DFT results

Compound, Case, Method, Remark, Quadrupole coupling C_Q of ⁷¹Ga [MHz]
amorphous InGaZnO4 (cooled at 3 K/ps), "Ga atom (bonded to 4 O; 3.85 Å from the defect) at interstitial H (charge -1; as H on metal; nearest metals Zn at 1.8 Å, Zn at 2.0 Å, Ga at 2.0 Å, Ga at 2.8 Å and Zn at 3.1 Å)", LAK on r²SCAN geometries, such values missed their lab check; a learned potential made the glass; usually not the lowest form at this charge, 11.9